| Formula | Case | Method | Remark | Energetically favored defect charge across the full bandgap of bixbyite In2O3 [e] |
|---|---|---|---|---|
| Zn on In's site with added H near the interface of amorphous Al2O3 on bixbyite In2O3(001) | 3.9 Å into the bixbyite In2O3 from interface 1 | TASK | one site in one model; shallow levels aren't counted | 0.00 |